Calculated properties

| Formula | Space group | System | Method | Remark | Result |
|---|---|---|---|---|---|
| Ti–Fe pair (neutral atoms, isolated) | - | lowest-energy state found, zero impact parameter, as a function of c.m. collision energy | scalar-relativistic PBE0 | not checked against measurements | r_min at 1 eV 1.413 Å; r_min at 3 eV 1.348 Å; r_min at 10 eV 1.228 Å; r_min at 30 eV 1.077 Å; r_min at 100 eV 0.873 Å; r_min at 300 eV 0.687 Å |
| bare Ru(0001) | - | C atom (bonded to 3 H and Si; one of 3 alike) of intact adsorbed trimethyl(pyrrolidino)silane, coverage 0.99 per nm² | RPBE ΔSCF on r2SCAN+rVV10 geometries | not checked against measurements; the hole is probably overscreened in this small cell; a charge-transfer final state, so the main line may lie higher | core-level C 1s binding-energy shift (relative to C bonded to 3 H and Si in gaseous SiMe3(NC4H8), after adding the adsorbate-free surface's work function) 0.35 eV |
| B-ditantalum pentoxide | - | B_Ta, under the most favourable growth conditions for the dopant, Δμ_B = -5.1 eV and Δμ_Ta = -8.07 eV relative to the elemental phases | r2SCAN with HSE06 band edges | not checked against measurements | defect formation energy at mid-gap 2.33 eV |
| the reaction CH2CHCH2* → CH2CHCH* + H* on Co/Si-terminated CoSi(100) precovered with 13.7 Si per nm² | - | 1.17 nm² cell | r2SCAN+rVV10//rev-vdW-DF2 | not checked against measurements; the surface itself rearranges; the layer rearranges into a higher form than its reference, and a lower one may exist; the slab's lower magnetic state isn't used | ΔrE for separately adsorbed species 0.47 eV |
| bare (100) face of TiN | - | reaction [C6H6N]* + Mo(NMe2)4 → NMe2* + [C6H6N]Mo(NMe2)3 (Mo(NMe2)4 = tetrakis(dimethylamido)molybdenum) at a full inhibitor layer of aniline (bound by aniline → C6H6N* + ½ H2; 4.5 per nm²), 10 Pa gas pressure, 1.78 nm² cell | transition-state theory on optB88-vdW//r2SCAN+rVV10 | not checked against measurements; from a constrained structure, not a true saddle; with estimated vibrations | log10 of the reaction probability per impingement at T = 250 °C -46.4 |
| the reaction Al(CH3CH(CH2)CH3)3* + NiCl2* → Al(CH3CH(CH2)CH3)3Cl* + NiCl* on Al/Ni-terminated NiAl(110) | - | - | harmonic transition-state theory on optB88-vdW//rev-vdW-DF2 | the same calculation in rev-vdW-DF2 missed its lab check on barriers; DFT didn't follow the whole path | log10 of the forward rate constant in site⁻¹ s⁻¹ at 200 °C and unit coverages 6.6; log10 of the forward rate constant in site⁻¹ s⁻¹ at 300 °C and unit coverages 7.7; log10 of the forward rate constant in site⁻¹ s⁻¹ at 400 °C and unit coverages 8.4; log₁₀(k_−1/s⁻¹), reverse step, per site with θ = 1 for each reacting adsorbate, T = 300 °C 8.8 |
| amorphous indium gallium oxide with an atomic In:Ga ratio of 1:2 | - | O atom (neighbours Ga at 1.83 Å (which has 4 O), Ga at 1.89 Å (3 O), Ga at 1.92 Å (5 O); 3.07 Å from the defect) at an O vacancy (charge +1; the missing O was bonded to 1 In and 3 Ga; nearest metals Ga at 1.8 Å, Ga at 1.8 Å, Ga at 2.3 Å, In at 2.8 Å and Ga at 3.1 Å) | LAK on r2SCAN geometries | not checked against measurements; a learned potential made the glass; this form is never the stable one in HSE06 | ¹⁷O isotropic hfcc -47.4 MHz; ¹⁷O hyperfine principal value (smallest in magnitude) -38.5 MHz; ¹⁷O hyperfine principal value (intermediate in magnitude) -38.7 MHz; ¹⁷O HFC tensor principal value of greatest magnitude -65.0 MHz |
| interstitial H in amorphous InGaZnO4 | - | 168-atom sample no. 3, Fermi level at the conduction band minimum, against ½H2 | HISS | a learned potential made the glass; not checked against measurements; includes a lasting rearrangement of the glass | formation energy of a hydroxyl with two nearby trapped electrons at the most stable site in charge state -1 -0.68 eV |
| gas-phase reaction MoO2I2 → MoO2I + I | - | - | a collision-limit estimate on ωB97M(2)//PBE0-D3(BJ) with Lindemann falloff | not checked against measurements | upper-limit log10 k (k in s⁻¹) at 300 °C with 100 Pa of N2 as bath gas -11.0 |
| ruthenium replacing one host atom in the outermost plane of the copper (110) surface | - | - | rev-vdW-DF2 | - | height h of Ru above the top atoms of the bare surface 0.03 Å; shift of Ru from its lattice site 0.03 Å; r(Ru–nearest Cu) 2.50 Å; partial charge on Ru from Bader analysis -0.17 e; maximum displacement of the host atoms 0.04 Å |
| monoclinic hafnium(IV) oxide | P21/c, #14 | Al_Hf-v_O, charge 0, spin 1/2, on the O site with 3 Hf at a mean 2.08 Å, about C1 symmetry, nucleus: O with 3 Hf at 2.05 to 2.13 Å, 4.51 Å from the atom with the most spin | DD-PBE0 on HSE06 geometries | - | ¹⁷O Fermi contact term -12.4 MHz; anisotropic ¹⁷O hyperfine coupling constant b (A∥ = a + 2b) -4.17 MHz; ¹⁷O nuclear quadrupole coupling e²Qq/h 1.91 MHz; net spin within the atom's Voronoi cell 0.055 electrons |
| the gas-phase reaction Si(NEtMe)(OMe)3 → SiH(OMe)3 + MeN=CHMe | - | - | CCSD(T)//PBE0-D3(BJ) | not checked against measurements | reaction enthalpy ΔHr at T = 298 K 147.1 kJ mol⁻¹ |
| transition state of the gas-phase ligand metathesis of Rh(CH2CHCH2)3 with Si2H6 yielding RhH(CH2CHCH2)2 and CH2CHCH2SiH2SiH3 | - | on the S = 0 spin surface | ωB97X-D3(BJ) | - | unsigned imaginary frequency νi 188 1/cm; length of the additional Rh-Si bond between the two reactants 2.51 Å; Rh–Si Mayer BO (additional inter-reactant bond) 0.40; Σq_Hirshfeld (atoms of reactant 1) 0.16 e |
| HfO2/Si(001) stack | - | O atom (bonded to 3 Hf at 2.06 to 2.15 Å; 3.7 Å from the defect's centre; 2.6 Å into the amorphous HfO2 from the interface) at an O vacancy (charge 0; 4.2 Å into the amorphous HfO2 from the interface) in a stack | r2SCAN ΔSCF on HSE06 geometries | atoms' shifts narrowly missed their lab check; one small model of the interface | O 1s CLS vs. the same atom with the defect absent -0.10 eV |
| complex of P_Se and an adjacent in-plane V_Se in a free-standing 2H-phase WSe2 monolayer | - | - | rev-vdW-DF2 | not checked against measurements | formation energy when neutral (from black P and solid Se) 3.95 eV |
| gaseous LuF | - | name: lutetium monofluoride | CCSD(T)//ωB97X-D3(BJ) | not checked against measurements | first vertical ionization energy 7.15 eV; adiabatic IP 7.14 eV |
| N-decorated O vacancy near the interface of amorphous SiO2 on amorphous InGaZnO4 (interface model 2) | - | in the amorphous InGaZnO4, 0.5 Å away from interface 2 | HISS | one site in one model; a metastable level in HSE06; includes a wider rearrangement of the stack; the same calculation in HSE06 missed its lab check | Et − Ev (+2/+1), a-InGaZnO4 2.19 eV |
| ionizing electron–Re(OH) collision yielding OH⁺ + Re + 2e in the gas phase | - | - | B2GP-PLYP-D3(BJ)//ωB97X-D3(BJ) | not checked against measurements; includes a large, rough spin-orbit shift | thermochemical threshold at 0 K 16.49 eV |
| rs-AlN with 25 cation% Ca and 25 cation% Ti | - | zero pressure, one Al24Ca12Ti12N48 SQS | r2SCAN+rVV10 | - | effective coordination number of N 4.7; mean bond length of nitrogen atoms 2.076 Å |
| amorphous SiO2 film surface with an areal OH density of 4.1/nm² | - | reaction [C11H19O2]* + Mo(CO)6 → [C11H19O2]Mo(CO)5* + CO at a full inhibitor layer of 2,2,6,6-tetramethyl-3,5-heptanedione (enol) (bound by Hthd + OH* → C11H19O2* + H2O; 1.4 per nm²), surface cell area 1.45 nm² | r2SCAN+rVV10 | not checked against measurements; one patch of a glass that a learned potential made; the reference layer relaxed to a lower form; the slab has a lower form | reaction energy with the products still adsorbed, referenced to the separated reactants 0.88 eV; reaction energy between isolated reactants and isolated products 1.04 eV |
| gaseous (CH3)2NCH2C(CH3)2 | - | - | ωB97M-V//ωB97X-D3(BJ) | not checked against measurements | adiabatic electron affinity EA_ad 0.11 eV |
| O diffusion along the coincidence interface of Cu(111) with Ti-terminated TiN(111) | - | matched at 4:3 surface cells, rotated by 30°, TiN strained by -2.4% and -2.4% | RPBE | the same calculation in r2SCAN missed its lab check; an idealized interface | E_segr vs the solute in its ground-state site in bulk Cu (<0 = bound) -2.86 eV |
| cubic boron monoarsenide | F-43m, #216 | As_B-H_i, ground-state configuration in each charge state | HSE06 | a charge isn't stable at this strain; not checked against measurements | change in defect formation energy at +2% biaxial strain in the (001) plane, most favorable orientation, charge state -1, Fermi level at the VBM -803 meV |
| HfGe2 | Cmcm | r2SCAN structure, axes c < a < b | LAK | - | Fermi velocity averaged over the Fermi surface 6.99 ×10⁵ m/s |